Simulation summary

An O atom (neighbours Ga at 1.85 Å (which has 4 O), Ga at 1.88 Å (3 O), In at 2.37 Å (6 O), In at 2.62 Å (6 O); 3.55 Å from the defect) at an O vacancy holding one H (charge 0; as H on metal; the missing O was bonded to 3 Ga; nearest metals Ga at 1.7 Å, Ga at 1.9 Å, Ga at 2.2 Å, Ga at 3.0 Å and Zn at 3.4 Å) in non-crystalline InGaZnO₄ formed by cooling at 3 kelvin per picosecond was studied in r²SCAN (remark: a learned potential made the glass; this form is never the stable one in HSE06), where its s-projected atomic spin population (PAW sphere) equals 0.005 electrons and its on-site p spin magnetisation within the PAW radius equals 0.058 electrons.